[ωB97M-V//PBE0-D3(BJ)] gas-phase reaction BiCl2Br → BiCl2 + Br (remark: not checked against measurements): bond dissociation enthalpy at 298 K = 235.9 kJ mol⁻¹, ΔGr at 298 K and 1 bar = 198 kJ mol⁻¹, ΔGr at 500 K and 1 bar = 172 kJ mol⁻¹, ΔGr at 700 K and 1 bar = 145 kJ mol⁻¹
[CCSD(T)//PBE0-D3(BJ)] the gas-phase reaction TaF5(NCMe) → TaF5 + MeCN, NCMe: acetonitrile (remark: not checked against measurements): bond dissociation enthalpy at 298 K = 93.8 kJ mol⁻¹
[r²SCAN-D4//PBE0-D3(BJ)] gas-phase reaction ZrEt(NMe2)3 → Zr(NMe2)3 + Et (remark: not checked against measurements): bond dissociation enthalpy at 298 K = 257.2 kJ mol⁻¹
[r²SCAN-D4//PBE0-D3(BJ)] gas-phase reaction WOF4 → WF4 + O (remark: not checked against measurements): bond dissociation enthalpy at 298 K = 727.0 kJ mol⁻¹
[PBE0-D3(BJ)] gas-phase reaction BiMe2(NH2) → BiMe2 + NH2 (remark: not checked against measurements): bond dissociation enthalpy at 298 K = 228.1 kJ mol⁻¹, reaction entropy change at 298 K, 1 bar = 146 J/(mol K)
[CCSD(T)//PBE0-D3(BJ)] gas-phase reaction Mg(NEtMe)2 → Mg(NEtMe) + NEtMe (remark: not checked against measurements): bond dissociation enthalpy at 298 K = 297.8 kJ mol⁻¹
[CCSD(T)//PBE0-D3(BJ)] gas-phase reaction TaH → Ta + H (remark: not checked against measurements; spin-orbit coupling is treated only roughly; a ground state's spin is unsure): bond dissociation enthalpy at 298 K = 221.5 kJ mol⁻¹
[ωB97M(2)//PBE0-D3(BJ)] the gas-phase reaction Co(thd)2 → Co(thd) + thd, thd: 2,2,6,6-tetramethyl-3,5-heptanedionato (remark: not checked against measurements): bond dissociation enthalpy at 298 K = 438.7 kJ mol⁻¹
[ωB97M-V//PBE0-D3(BJ)] gas-phase reaction YCp3(NHMe2) → YCp3 + HNMe2 (remark: not checked against measurements): bond dissociation enthalpy at 298 K = 79.0 kJ mol⁻¹, ΔGr at 298 K and 1 bar = 29 kJ mol⁻¹, ΔGr at 500 K and 1 bar = -5 kJ mol⁻¹, ΔGr at 700 K and 1 bar = -37 kJ mol⁻¹
[CCSD(T)//PBE0-D3(BJ)] gas-phase reaction CdMe → Cd + Me: bond dissociation enthalpy at 298 K = 36.1 kJ mol⁻¹
[r²SCAN-D4//PBE0-D3(BJ)] the gas-phase reaction InCl2(StBu) → InCl2 + StBu (remark: not checked against measurements): bond dissociation enthalpy at 298 K = 269.0 kJ mol⁻¹
[PBE0-D3(BJ)] gas-phase reaction AuCl(PH3) → AuCl + PH3 (remark: this method missed its lab check): bond dissociation enthalpy at 298 K = 237.0 kJ mol⁻¹, reaction entropy change at 298 K, 1 bar = 148 J/(mol K)
[r²SCAN-D4//PBE0-D3(BJ)] gas-phase reaction InH2(SiMe3) → InH2 + SiMe3 (remark: not checked against measurements): bond dissociation enthalpy at 298 K = 238.0 kJ mol⁻¹
[PBE0-D3(BJ)] gas-phase reaction LaCl3(NH3) → LaCl3 + NH3 (remark: not checked against measurements): bond dissociation enthalpy at 298 K = 115.8 kJ mol⁻¹, reaction entropy change at 298 K, 1 bar = 136 J/(mol K)
[PBE0-D3(BJ)] the gas-phase reaction Si(nPr)4 → Si(nPr)3 + nPr: bond dissociation enthalpy at 298 K = 352.9 kJ mol⁻¹, reaction entropy change at 298 K, 1 bar = 214 J/(mol K)
[r²SCAN-D4//PBE0-D3(BJ)] gas-phase reaction MoF5(NCO) → MoF5 + NCO (remark: not checked against measurements): bond dissociation enthalpy at 298 K = 276.0 kJ mol⁻¹
[r²SCAN-D4//PBE0-D3(BJ)] gas-phase reaction SiF3(OEt) → SiF3 + OEt (remark: not checked against measurements): bond dissociation enthalpy at 298 K = 490.1 kJ mol⁻¹
[CCSD(T)//PBE0-D3(BJ)] gas-phase reaction Ni(tfac)2 → Ni(tfac) + tfac, tfac: trifluoroacetylacetonato (remark: not checked against measurements; a ground state's spin is unsure): bond dissociation enthalpy at 298 K = 383.9 kJ mol⁻¹
[ωB97M(2)//PBE0-D3(BJ)] gas-phase reaction GeCl3(OSiMe3) → GeCl3 + OSiMe3 (remark: not checked against measurements): bond dissociation enthalpy at 298 K = 442.8 kJ mol⁻¹
[CCSD(T)//PBE0-D3(BJ)] gas-phase reaction Zr(NMe2)(OH)3 → Zr(NMe2)(OH)2 + OH (remark: not checked against measurements): bond dissociation enthalpy at 298 K = 514.9 kJ mol⁻¹
[PBE0-D3(BJ)] gas-phase reaction InH2Cl → InHCl + H (remark: not checked against measurements): bond dissociation enthalpy at 298 K = 276.7 kJ mol⁻¹, reaction entropy change at 298 K, 1 bar = 119 J/(mol K)
[PBE0-D3(BJ)] gas-phase reaction In(CF3)3 → In(CF3)2 + CF3 (remark: not checked against measurements): bond dissociation enthalpy at 298 K = 221.6 kJ mol⁻¹, reaction entropy change at 298 K, 1 bar = 168 J/(mol K)
[ωB97M-V//PBE0-D3(BJ)] gas-phase reaction W(NMe2)5 → W(NMe2)4 + NMe2 (remark: not checked against measurements): bond dissociation enthalpy at 298 K = 191.5 kJ mol⁻¹, ΔGr at 298 K and 1 bar = 130 kJ mol⁻¹, ΔGr at 500 K and 1 bar = 90 kJ mol⁻¹, ΔGr at 700 K and 1 bar = 51 kJ mol⁻¹
[ωB97M-V//PBE0-D3(BJ)] gas-phase reaction Zr(NHiPr)(NMe2)3 → Zr(NMe2)3 + NHiPr (remark: not checked against measurements): bond dissociation enthalpy at 298 K = 399.3 kJ mol⁻¹, ΔGr at 298 K and 1 bar = 343 kJ mol⁻¹, ΔGr at 500 K and 1 bar = 301 kJ mol⁻¹, ΔGr at 700 K and 1 bar = 260 kJ mol⁻¹
[ωB97M-V//PBE0-D3(BJ)] gas-phase reaction ZrH(NMe2)3 → Zr(NMe2)3 + H (remark: not checked against measurements): bond dissociation enthalpy at 298 K = 329.4 kJ mol⁻¹, ΔGr at 298 K and 1 bar = 295 kJ mol⁻¹, ΔGr at 500 K and 1 bar = 272 kJ mol⁻¹, ΔGr at 700 K and 1 bar = 248 kJ mol⁻¹
[CCSD(T)//PBE0-D3(BJ)] gas-phase reaction AlMe(NH2)2 → Al(NH2)2 + Me (remark: not checked against measurements): bond dissociation enthalpy at 298 K = 353.4 kJ mol⁻¹
[ωB97M-V//PBE0-D3(BJ)] the gas-phase reaction WF3Cl3 → WF3Cl2 + Cl: bond dissociation enthalpy at 298 K = 239.7 kJ mol⁻¹, ΔGr at 298 K and 1 bar = 195 kJ mol⁻¹, ΔGr at 500 K and 1 bar = 164 kJ mol⁻¹, ΔGr at 700 K and 1 bar = 134 kJ mol⁻¹
[ωB97M(2)//PBE0-D3(BJ)] gas-phase reaction GaMe2(NEt2) → GaMe2 + NEt2 (remark: not checked against measurements): bond dissociation enthalpy at 298 K = 339.9 kJ mol⁻¹
[ωB97M(2)//PBE0-D3(BJ)] gas-phase reaction TiF2(OH)2 → TiF(OH)2 + F: bond dissociation enthalpy at 298 K = 554.7 kJ mol⁻¹
[CCSD(T)//PBE0-D3(BJ)] gas-phase reaction SiCl3(OCH2CF3) → SiCl3 + OCH2CF3 (remark: not checked against measurements): bond dissociation enthalpy at 298 K = 495.8 kJ mol⁻¹
[ωB97M(2)//PBE0-D3(BJ)] gas-phase reaction BCl2(Me-amd) → BCl2 + Me-amd, Me-amd: N,N'-dimethylacetamidinato (remark: not checked against measurements): bond dissociation enthalpy at 298 K = 526.0 kJ mol⁻¹
[CCSD(T)//PBE0-D3(BJ)] gas-phase reaction BiH2(SH) → BiH2 + SH (remark: not checked against measurements): bond dissociation enthalpy at 298 K = 220.7 kJ mol⁻¹